r2SCAN predicts that LaPtGe2Al (I4mm) has a D(E) averaged from about 0.2 eV below to about 0.2 eV above E_F of 0.358 states/eV per atom.

PBEsol gives CaPd3B (No. 99) ([001]–[110] shear strain: +3%) a D(E) averaged from about 0.2 eV below to about 0.2 eV above E_F of 0.379 states/eV per atom, a strain energy per atom of 0.276 meV/atom and a shear stress τ of 0.193 GPa.

MS-B86bl gives FeCuS (No. 129) a D(E) averaged from about 0.2 eV below to about 0.2 eV above E_F of 0.444 states/eV per atom.

LDA predicts that Mg5Au (P4/mmm) has a D(E) averaged from about 0.2 eV below to about 0.2 eV above E_F of 0.360 states/eV per atom.

r2SCAN+SOC gives MoC (Cmcm) (on the lattice of MoB) a D(E) averaged from about 0.2 eV below to about 0.2 eV above E_F of 0.449 states/eV per atom and a mean Fermi speed of 5.584 10⁵ m/s.

SCAN gives Ru3Si2 (No. 164) a D(E) averaged from about 0.2 eV below to about 0.2 eV above E_F of 0.971 states/eV per atom.

PBEsol gives FePt2Ni (No. 123) (-2.25% uniaxial deformation along [001], cell otherwise fixed) a D(E) averaged from about 0.2 eV below to about 0.2 eV above E_F of 0.881 states/eV per atom, a mean Fermi speed of 3.277 10⁵ m/s, a spin polarisation near the Fermi level of -54.35 %, a largest atomic spin magnetic moment of 3.133 Bohr magnetons, a strain energy per atom of 7.081 meV/atom and a uniaxial stress σ (positive in tension) of -7.751 GPa.

HSE06 gives LiZrSe2 (No. 164) (under uniaxial strain of -0.75% in the [0001] direction) a D(E) averaged from about 0.2 eV below to about 0.2 eV above E_F of 0.350 states/eV per atom, a mean Fermi speed of 5.982 10⁵ m/s, a strain energy per atom of 0.309 meV/atom and a uniaxial stress σ (positive in tension) of -0.689 GPa.

r2SCAN+rVV10 predicts that MoAl (No. 8) has a D(E) averaged from about 0.2 eV below to about 0.2 eV above E_F of 0.650 states/eV per atom.

r2SCAN+rVV10 gives TiCoZn (No. 63) a D(E) averaged from about 0.2 eV below to about 0.2 eV above E_F of 0.533 states/eV per atom.

PBEsol predicts that AgSn2Te3 (Immm) has a D(E) averaged from about 0.2 eV below to about 0.2 eV above E_F of 0.378 states/eV per atom, a G_H of 21.14 GPa, a Hill Young's modulus E_H of 56.32 GPa, a Poisson's ratio (Voigt–Reuss–Hill average) of 0.332, a longitudinal sound speed in the polycrystalline material of 3.417 km s⁻¹ and a polycrystalline transverse sound velocity of 1.713 km s⁻¹.

v2-sregTM gives AuInTe4 (No. 12) (-3% (001) biaxial strain) a D(E) averaged from about 0.2 eV below to about 0.2 eV above E_F of 0.436 states/eV per atom.

PBEsol gives HfNbO4 (I-4m2) a D(E) averaged from about 0.2 eV below to about 0.2 eV above E_F of 0.807 states/eV per atom, a direction-averaged Drude plasma frequency of 2.120 eV, an ab-plane unscreened plasma frequency of 2.557 eV, a c-axis unscreened plasma energy of 0.635 eV, a direction-averaged ρλ of 15.97 10⁻¹⁶ Ω m² and an in-plane ρλ product of 11.18 10⁻¹⁶ Ω m².

r2SCAN+D3(BJ) predicts that Pd7Cd (No. 225) has a D(E) averaged from about 0.2 eV below to about 0.2 eV above E_F of 1.330 states/eV per atom.

OFR2 gives Pt3Pd2Cu (No. 164) a D(E) averaged from about 0.2 eV below to about 0.2 eV above E_F of 1.538 states/eV per atom.

LDA (VWN) gives FeNi2ZnN (No. 123) a D(E) averaged from about 0.2 eV below to about 0.2 eV above E_F of 0.950 states/eV per atom, a spin polarisation near the Fermi level of -5.98 % and a largest atomic spin magnetic moment of 1.535 Bohr magnetons.